[HSE06] Cu3RhF9 in Cc: calculated smallest valence-to-conduction band separation at the same k-point = 3.50 eV
[r²SCAN] hexagonal copper magnesium selenide CuMg2Se3 in P6_3/mcm: interband contribution to ε2 at 0.5 eV = 19, interband contribution to ε2 at 0.75 eV = 3.5, interband contribution to ε2 at 1 eV = 1.5, interband contribution to ε2 at 1.25 eV = 1.0, interband contribution to ε2 at 1.5 eV = 0.74, interband contribution to ε2 at 2 eV = 0.94
[r²SCAN] tetragonal samarium nickel silicide SmNi2Si2 in I4/mmm: average Bader volume of Sm = 17.0 Å3, average Bader volume of Ni = 13.9 Å3, average Bader volume of Si = 15.7 Å3
[r²SCAN] Sr2CuRuO6 in I4/m: E_form = -1.89 eV/atom
[r²SCAN] tetragonal calcium yttrium sulfide Ca4YS5 in I4/mmm: E_form = -2.41 eV/atom
[r2SCAN shifted to the HSE06 gap] hexagonal Mg2Be3(PO4)3(OH)·6H2O in P6_3: RI (long-wavelength limit) = 1.54, electronic contribution to the dielectric constant = 2.37, RI at 589 nm = 1.55, static electronic birefringence = 0.005, refractive-index anisotropy at 589 nm = 0.005, Abbe number = 92
[r²SCAN] orthorhombic Zr-V-Mo compound ZrV2Mo in Immm: Zr 4d orbital occupancy per atom = 3.2, mean energy of the filled zirconium 4d states measured from the Fermi level = -1.85 eV, V 3d orbital occupancy per atom = 3.8, mean energy of the filled vanadium 3d states measured from the Fermi level = -1.33 eV, Mo 4d orbital occupancy per atom = 5.5, mean energy of the filled molybdenum 4d states measured from the Fermi level = -1.88 eV
[r2SCAN+U] K2Ni3F8 in C2/m: Ni–F nearest-neighbor distance = 1.99 Å, K–F nearest-neighbor distance = 2.53 Å